* BaO<sub>7</sub>Si<sub>2</sub>Zn<sub>2</sub> (Cmcm), nitrogen on the oxygen site, site 8g at 0.19 0.97 0.25: r2SCAN with HSE06 band edges unpaired electron number in the q = +1 state 2, unpaired electron number in the q = 0 state 1, unpaired electron number in the q = -1 state 0.00
* alpha-Ta2C (P-3m1), dilute Nb solute on Ta's site: DFT-r2SCAN dissolution enthalpy under solute-saturated conditions 0.01 eV, volume change 0.2 Å³ per solute atom
* fcc Pd, (110) surface, Pd termination above Pd: DFT-r2SCAN shift of the outer Pd atoms toward the vacuum, relative to the slab midplane -0.10 Å
* Si, Al migration by the vacancy mechanism, diamond-cubic, on Si's site, paired with a vacancy of Si, charge -1: RPA+ on HSE06's orbitals (remark: In r2SCAN, at the lowest form, the triplet lies only +0.06 eV from the closed shell before it relaxes, and it has a path only in the smaller cell; HSE06's own value at that k-point differs by 0.32 eV from that with the cell's usual sampling, so the defect's levels disperse or its state differs; The program warned of gap_may_close; this method missed its lab check) ΔE<sub>m</sub> for three-dimensional migration 1.68 eV